At the r2SCAN shifted to the HSE06 gap level, AlThSbO6 (P312) shows an ordinary refractive index at 589 nm of 1.90 and a refractive index n in the crystallographic c direction at λ = 589 nm of 1.89.

According to r2SCAN shifted to the HSE06 gap, Mg<sub>5</sub>(BO<sub>3</sub>)<sub>3</sub>F (#62) has an index of refraction along a at a wavelength of 589 nm of 1.61, an index of refraction along b at a wavelength of 589 nm of 1.62 and a refractive index n in the crystallographic c direction at λ = 589 nm of 1.63.

At the r2SCAN+U shifted to the HSE06 gap level, MgMn<sub>6</sub>(PO<sub>4</sub>)<sub>6</sub> (#1) shows a n(589 nm) at 20° from c of 1.30, a refractive index for 589 nm light polarised at an angle of 40° to the a-axis of 1.78 and a refractive index at 589 nm for light polarized at 27° to b of 2.11.

According to r2SCAN shifted to the HSE06 gap with spin–orbit coupling, NaLiPo (#62) has an index of refraction along a at a wavelength of 589 nm of 2.80, an index of refraction along b at a wavelength of 589 nm of 2.79 and a refractive index n in the crystallographic c direction at λ = 589 nm of 2.83.

At the r2SCAN+rVV10 shifted to the HSE06 gap level, CsLuP2S6 (P-1) shows a refractive index at 589 nm for light polarized at 21° to b of 2.17, a refractive index for 589 nm light polarised at an angle of 21° to the a-axis of 2.22 and a n(589 nm) at 28° from c of 2.40.

At the r2SCAN+rVV10 shifted to the HSE06 gap level, RbAs<sub>2</sub>Se<sub>4</sub> (#2) shows a refractive index at 589 nm for light polarized at 25° to b of 2.96, a n(589 nm) at 38° from c of 4.03 and a refractive index for 589 nm light polarised at an angle of 25° to the a-axis of 4.44.

According to r2SCAN+rVV10 shifted to the HSE06 gap, In<sub>2</sub>ZrF<sub>6</sub> (#12) has a n(589 nm) at 49° from c of 1.82, an index of refraction along b at a wavelength of 589 nm of 1.83 and a refractive index for 589 nm light polarised at an angle of 30° to the a-axis of 2.26.

According to r2SCAN shifted to the HSE06 gap, SrTcH<sub>9</sub> (#194) has an ordinary refractive index at 589 nm of 2.02 and a refractive index n in the crystallographic c direction at λ = 589 nm of 2.11.

According to r2SCAN+rVV10 shifted to the HSE06 gap, RbNaInBr3 (P21/m) has a n(589 nm) at 27° from c of 1.83, an index of refraction along b at a wavelength of 589 nm of 1.87 and a refractive index for 589 nm light polarised at an angle of 32° to the a-axis of 1.88.

At the r2SCAN+rVV10 shifted to the HSE06 gap level, La2SnCl2 (P-3m1) shows an ordinary refractive index at 589 nm of 2.18 and a refractive index n in the crystallographic c direction at λ = 589 nm of 4.49.

At the r2SCAN+rVV10 shifted to the HSE06 gap level, SiH<sub>2</sub>Br<sub>2</sub> (#43) shows an index of refraction along a at a wavelength of 589 nm of 1.86, an index of refraction along b at a wavelength of 589 nm of 1.64 and a refractive index n in the crystallographic c direction at λ = 589 nm of 1.76.

According to r2SCAN+rVV10 shifted to the HSE06 gap, C7H3Br2N (C2/m) has a n(589 nm) at 29° from c of 1.57, an index of refraction along b at a wavelength of 589 nm of 2.10 and a refractive index for 589 nm light polarised at an angle of 17° to the a-axis of 2.10.

According to r2SCAN shifted to the HSE06 gap, MgGa<sub>2</sub>TeO<sub>6</sub> (#15) has an index of refraction along b at a wavelength of 589 nm of 1.96, a refractive index for 589 nm light polarised at an angle of 33° to the a-axis of 2.07 and a n(589 nm) at 20° from c of 2.08.

According to r2SCAN+rVV10 shifted to the HSE06 gap, YAgSe<sub>2</sub> (#156) has an ordinary refractive index at 589 nm of 2.87 and a refractive index n in the crystallographic c direction at λ = 589 nm of 2.86.

At the r2SCAN shifted to the HSE06 gap level, YOs3O9 (P21/m) shows an index of refraction along b at a wavelength of 589 nm of 4.45, a n(589 nm) at 30° from c of 3.50 and a refractive index for 589 nm light polarised at an angle of 34° to the a-axis of 5.54.

According to r2SCAN shifted to the HSE06 gap, Cs<sub>3</sub>LaNb<sub>2</sub>O<sub>8</sub> (#164) has an ordinary refractive index at 589 nm of 1.82 and a refractive index n in the crystallographic c direction at λ = 589 nm of 1.85.

At the r2SCAN+rVV10 shifted to the HSE06 gap level, C<sub>10</sub>H<sub>16</sub>Cl<sub>2</sub>N<sub>4</sub>O<sub>3</sub> (#2) shows a refractive index for 589 nm light polarised at an angle of 26° to the a-axis of 1.53, a refractive index at 589 nm for light polarized at 38° to b of 1.83 and a n(589 nm) at 52° from c of 2.23.

At the r2SCAN shifted to the HSE06 gap level, stannite-type Cu<sub>2</sub>MnGeSe<sub>4</sub> shows an ordinary refractive index at 589 nm of 3.25 and a refractive index n in the crystallographic c direction at λ = 589 nm of 3.69.

At the r2SCAN+rVV10 shifted to the HSE06 gap level, K<sub>2</sub>CdBr<sub>2</sub>F<sub>2</sub> (#139) shows an ordinary refractive index at 589 nm of 1.66 and a refractive index n in the crystallographic c direction at λ = 589 nm of 1.76.

At the r2SCAN+rVV10 shifted to the HSE06 gap level, C<sub>14</sub>H<sub>20</sub>O<sub>5</sub> (#4) shows an index of refraction at 589 nm for light polarized perpendicular to the ab-plane of 1.63, an index of refraction along b at a wavelength of 589 nm of 1.70 and an index of refraction along a at a wavelength of 589 nm of 1.74.

According to r2SCAN shifted to the HSE06 gap, Sr<sub>3</sub>IO<sub>6</sub> (#148) has an ordinary refractive index at 589 nm of 2.08 and a refractive index n in the crystallographic c direction at λ = 589 nm of 2.00.

According to r2SCAN shifted to the HSE06 gap, K5PaO5 (C2/m) has an index of refraction along b at a wavelength of 589 nm of 1.73, an index of refraction along a at a wavelength of 589 nm of 1.76 and an index of refraction at 589 nm for light polarized perpendicular to the ab-plane of 1.78.

At the r2SCAN shifted to the HSE06 gap level, Li<sub>2</sub>Sr<sub>6</sub>Cr<sub>2</sub>ON<sub>8</sub> (#2) shows a n(589 nm) at 44° from c of 2.50, a refractive index at 589 nm for light polarized at 38° to b of 2.51 and a refractive index at 589 nm for light polarized at 53° to b of 2.57.

At the r2SCAN+rVV10 shifted to the HSE06 gap level, Rb<sub>2</sub>Sc<sub>2</sub>HfTe<sub>6</sub> (#12) shows an index of refraction at 589 nm for light polarized perpendicular to the ab-plane of 2.80, an index of refraction along a at a wavelength of 589 nm of 3.75 and an index of refraction along b at a wavelength of 589 nm of 3.75.